Simulation summary

[r²SCAN] InGaZnO4 (amorphous, low density, 4.75 g/cm³), In atom (bonded to 6 O at 2.09 to 2.39 Å), defect-free quenched configuration #7 (remark: such values missed their lab check, which had only other elements; a learned potential made the glass): ¹¹⁵In C_Q = -223 MHz, electric field gradient asymmetry parameter = 0.83